Mo6V(0001) slab (R-3m, No. 166), 12.6-Å-thick slab | r²SCAN+SOC | N(E) within ~0.2 eV of E_F: 0.799 states/eV per atom